rev-vdW-DF2 predicts that the sublimation 2 HgI2(s) → Hg2I4(g) (layered structure, space group P42/nmc, 2 formula units per primitive cell) (remark: this method missed its lab check on differences between like compounds; probably too high, as the crystal has no thermal expansion or disorder; the volume may be wrong, to judge by measurements) has a molar entropy of sublimation at T = 298 K and p = 1 bar of 215 J/(mol K).
rev-vdW-DF2 predicts that solid Ti(C6H10NO2)2(OtBu)2 (C6H10NO2 has SMILES CC([O-])=CC(=O)N(C)C) (molecular crystal, space group C2/c, 2 formula units per primitive cell) (remark: this method missed its lab check on differences between like compounds; probably too high, as the crystal has no thermal expansion or disorder) has a molar entropy of sublimation at T = 298 K and p = 1 bar of 297 J/(mol K).
rev-vdW-DF2 gives the sublimation 1/2 Mn2(C7H12N3)2(C5H5)2(s) → MnC12H17N3(g) (C7H12N3 has SMILES C1CN=C2[N-]CCCN2C1) (molecular crystal, space group P-1, 1 formula unit per primitive cell) (remark: this method missed its lab check on differences between like compounds; probably too high, as the crystal has no thermal expansion or disorder; the crystal's bond lengths may be wrong, to judge by measurements; a very soft mode may overstate the entropy and pressure) a molar entropy of sublimation at T = 298 K and p = 1 bar of 239 J/(mol K).